DFT results

formula & system & method & remark & isotropic ²⁹Si hyperfine coupling a [MHz] & axial ²⁹Si hyperfine coupling b (A∥ = a + 2b) [MHz] \\
\hline
4H-SiC & Ga-F pair (Ga$_{\mathrm{Si}}$–F$_{\mathrm{C}}$), 4H polytype, charge +1, spin 1/2, on the hexagonal site of Si and the quasi-cubic site of C, about C1 symmetry, nucleus: Si with 4 C at 1.88 to 1.89 Å, 2.91 Å from the atom with the most spin & hybrid DFT (HSE06) & this charge is never the stable one; the isotropic part lacks core polarization & -32.5 & -2.07 \\